First-principles data

Q: What does PBE give for InGa7Sb8 (Cm, no. 8) (near configuration)?
A: The calculated E_LUMO − E_HOMO is 0.000 eV.

Task: estimate the r²SCAN result for Ta_Sc in scandium (Fm-3m, no. 225) (on 1 of 27 sublattice sites).
Answer: unit-cell parameter a 4.620 Å, doped-site bond distance d_avg, averaged over the 12 nearest neighbours 3.158 Å and change in average atomic volume -1.779 %

Task: estimate the LDA result for a 2D sheet of NbTeSe (remark: doubtful).
Answer: average DOS within approximately ±0.4 eV of the Fermi level 0.642 states/eV per atom

Task: estimate the PBE result for the (11-20) surface of BAlAsSb (R3m) (7.8 Å film).
Answer: VBM depth below vacuum 4.97 eV